Calculated properties

1. orthorhombic Mg₅ZnO₆ (Cmmm), P = 8 GPa: PBEsol+D3(BJ) mean atomic volume 8.9 Å^3/atom
2. GeSiO4 (Cmmm), -1% biaxial strain in the (100) plane: PBEsol mean atomic volume 8.5 Å^3/atom
3. monoclinic ordered Si₂.₅Ge₀.₅N₄ (Cc): PET-MAD-S 1.6 (machine-learned potential) mean atomic volume 10.7 Å^3/atom
4. tetragonal MoCoNiCu (I4̄m2): PET-MAD-S 1.6 (machine-learned potential) mean atomic volume 11.8 Å^3/atom